{"formula": "amorphous SiO2 with 4.1×10¹⁴ OH/cm²", "case": "reaction O-H* + TiI4 → O-TiI3* + HI, 1.45 nm² cell", "xc": "r2SCAN+rVV10", "remark": "one patch of a glass that a learned potential made; the slab has a lower form", "Bader net atomic charge of the reacting O at the saddle point [e]": -1.43, "Bader net atomic charge of the reacting H at the saddle point [e]": 0.51, "Bader net atomic charge of the reacting Ti at the saddle point [e]": 1.80, "Bader net atomic charge of the reacting I at the saddle point [e]": -0.55}
{"formula": "hydroxylated α-Al2O3(0001), with 15.3 bridging OH per nm²", "case": "reaction O-H* + O-AlMe2* → (O)2AlMe* + CH4 (later ligand exchange; following O-H* + AlMe3 → O-AlMe2* + CH4; the grafted Al is bonded to one O and one OH of the surface), 1.37 nm² cell", "xc": "r2SCAN+rVV10", "Bader net atomic charge on the reacting O atom, transition state [e]": -1.58, "Bader net atomic charge on the reacting H atom, transition state [e]": 0.48, "Bader net atomic charge on the reacting Al atom, transition state [e]": 2.51, "Bader net atomic charge on the reacting C atom, transition state [e]": -0.58}